| formula | symmetry | system | method | remark | result |
|---|---|---|---|---|---|
| hexagonal tantalum disilicide | P6222 | Si-site Sn at a (0001) planar stacking fault (SF), R = 1/6[2-1-10] | RPBE on r2SCAN geometries | not checked against measurements | segregation energy at the site closest to the fault plane (negative = bound) -0.140 eV; segregation energy at the lowest-energy site near the fault (negative = bound) -0.317 eV |
| lutetium-doped Hf0.5Zr0.5O2, antipolar orthorhombic phase (Pbca), 12.5% of cation sites doped, 3.12% of oxygen sites vacant as compensation | - | σ = 0, single SQS configuration, Hf14Zr14Lu4O62 | HSE06 on r2SCAN+rVV10 geometries | not checked against measurements | ΔE vs. Pca2_1 1.4 meV per formula unit |
| substrate-free HfO2 film with a thickness of 5 cation layers, cut parallel to the (111) plane of the polar Pca21 crystal | - | polar axis: c, adsorbed HCl: 3 per face, cell area: 45 Å² | one-shot HSE06 on r2SCAN+rVV10 orbitals and geometries | not checked against measurements; includes the effect of the field from its faces' net charge | surface excess energy per unit area relative to the parent crystal and gaseous HCl at 0 K, averaged over both sides 0.106 J m⁻²; energy with respect to the bulk monoclinic (P21/c) phase and isolated HCl at 0 K 101.7 meV per cation; energy of adsorption on the initially bare film, per HCl (negative when energetically favoured) -1.169 eV |
| clean Si(001) 2×1 | - | reaction Si3H8(g) → Si3H7* + H* (dissociative adsorption) at neighbouring atoms of two dimers in one row (bare Si and bare Si), 2.36 nm² slab cell | r2SCAN+rVV10 | - | TS distance between the two Si atoms that become bonded 2.89 Å; R(H-Si) in the transition-state geometry, new bond 1.71 Å; transition-state interatomic distance of the Si–H bond broken in the reaction 1.73 Å; lower bound on the imaginary mode frequency at the first-order saddle point 130 cm-1 |
| a-Ga-Zn-O (cation ratio Ga:Zn = 5:1) | - | H atom (neighbours Ga at 1.68 Å (which has 4 O), Ga at 1.97 Å (5 O); nearest O at 2.40 and 2.46 Å) at interstitial H (charge -1; as H on metal; nearest metals Ga at 1.7 Å, Ga at 2.0 Å, Ga at 2.5 Å, Zn at 2.9 Å and Ga at 3.1 Å) | r²SCAN | such values missed their lab check, which had only other elements; a learned potential made the glass; usually not the lowest form at this charge | ²H quadrupole coupling C_Q (eQV_zz/h) 0.047 MHz; quadrupolar asymmetry parameter ηQ 0.60 |
| gas-phase reaction SnCl3(NEtMe) → SnCl3 + NEtMe | - | - | a collision-limit estimate on ωB97M(2)//PBE0-D3(BJ) | not checked against measurements | log₁₀ of the upper-bound high-pressure-limit rate coefficient in s⁻¹ at 200 °C -8.6; log₁₀ of the upper-bound high-pressure-limit rate coefficient in s⁻¹ at 300 °C -3.7; log₁₀ of the upper-bound high-pressure-limit rate coefficient in s⁻¹ at 400 °C -0.2 |
| Al/Ni-terminated NiAl(110) with adsorbed Ni(PF3) | - | - | RPBE//rev-vdW-DF2 | the same calculation in rev-vdW-DF2 missed its lab check | formation energy referenced to solid Ni and gas-phase HF, PH3 and H2 -1.14 eV |
| F-doped amorphous In-Zn-O (one F_O, In:Zn = 1:5) | - | at the oxygen position bound to zinc at 2.02, 2.04 and 2.05 Å and to indium at 2.30 Å before defect formation | HSE06 (relaxed in HSE06) | a learned potential made the glass; not checked against measurements; one site in one model | energy of reaction of ½F2 with the oxygen vacancy of charge 0 to give a filled site of charge +1 (Fermi level at the bottom of the conduction band, negative if energetically favourable) -4.73 eV; energy of reaction of ½F2 with the oxygen vacancy of charge +2 to give a filled site of charge +1 (Fermi level at the bottom of the conduction band, negative if energetically favourable) -4.57 eV |